LaZnSbO (R-3m)
functional: HSE06
formation energy: -1.80 eV/atom

Sn14Ni16Zr15Sb2 (I-42m)
functional: r²SCAN
formation energy: -0.69 eV/atom

Mg4KP3 (R-3m)
functional: r²SCAN
formation energy: -0.79 eV/atom

Al2Ir4Ta3Sb3 (Fmm2)
functional: r²SCAN+rVV10
formation energy: -0.64 eV/atom